First-principles data

According to HSE06, C19H14O2 [P-1] has a calculated E_gap of 4.28 eV.
According to HSE06, CrAl [P4/nmm] has a calculated E_gap of 0.00 eV.
At the HSE06 level, C20H14ClNO3 [P-1] shows a calculated E_gap of 3.38 eV.
At the HSE06 level, α-cadmium orthotellurate shows a calculated E_gap of 2.38 eV.
According to HSE06, SrZnCo2F8 [P2/m] has a calculated E_gap of 5.01 eV.
At the r2SCAN level, Ti4SiPN2 [P-6m2] shows a calculated E_gap of 0.00 eV.
According to r2SCAN, Li7Mg [Fm-3m] has a calculated E_gap of 0.00 eV.
At the HSE06 level, KFeGe2O6 [C2/c] shows a calculated E_gap of 4.20 eV.
At the HSE06 level, Mg2SCl2 [P-3m1] shows a calculated E_gap of 5.13 eV.
At the HSE06 level, Li2CaUF8 [I-4] shows a calculated E_gap of 3.44 eV.
At the HSE06 level, Sr4Hf3O10 [I4/mmm] shows a calculated E_gap of 5.29 eV.
According to HSE06, CsRhMo2O8 [P-3m1] has a calculated E_gap of 3.45 eV.
At the r2SCAN+U level, Cu[B(OH)4]Cl [P4/n] shows a calculated E_gap of 2.40 eV.
At the r2SCAN+rVV10 level, CsRbAg2Br4 [P4/mmm] shows a calculated E_gap of 0.56 eV.
According to HSE06, ZnIrF6 [P-31c] has a calculated E_gap of 2.14 eV.
According to HSE06, Cs3(BH4)(B12H12) [P23] has a calculated E_gap of 6.15 eV.
According to r2SCAN+rVV10, Rb2NbI6 [C2/m] has a calculated E_gap of 0.37 eV.
At the HSE06 level, TlCaHfF7 [Cmcm] shows a calculated E_gap of 6.70 eV.
At the HSE06 level, ThCoSb [F-43m] shows a calculated E_gap of 1.14 eV.
At the HSE06 level, C8H8N18O8 [P-1] shows a calculated E_gap of 2.86 eV.
At the r2SCAN+rVV10 level, Y7PtBr12 [R-3] shows a calculated E_gap of 0.19 eV.
According to HSE06, Sr3BiO3Cl3 [Pnma] has a calculated E_gap of 5.21 eV.
According to r2SCAN+rVV10, C16H17NO4 [P2_1] has a calculated E_gap of 3.65 eV.
According to HSE06, C13H18N4O2S [P-1] has a calculated E_gap of 4.38 eV.
According to HSE06, Tl2CdFeF6 [Immm] has a calculated E_gap of 2.31 eV.
At the HSE06 level, Na2FeAlO4 [P2/m] shows a calculated E_gap of 3.08 eV.
At the HSE06 level, Na6Br5Cl [C2/m] shows a calculated E_gap of 5.56 eV.
At the HSE06 level, Ca3Ta2O8 [C2/c] shows a calculated E_gap of 5.87 eV.
According to HSE06, BaCuCrSe3 [Cmcm] has a calculated E_gap of 0.24 eV.
According to HSE06, NbMoS4 [Pm] has a calculated E_gap of 0.60 eV.
At the r2SCAN+rVV10 level, As2Te2S [P-1] shows a calculated E_gap of 0.43 eV.
According to r2SCAN, ZrAuZn [P-62m] has a calculated E_gap of 0.00 eV.